Simulation summary

Task: estimate the strained cells' stresses (r²SCAN+rVV10) result for TlSbO₃ (space group R3̄, #148) (temperature: 300, carriers: holes, doping: 19).
Answer: longitudinal modulus used as AMSET input 78 GPa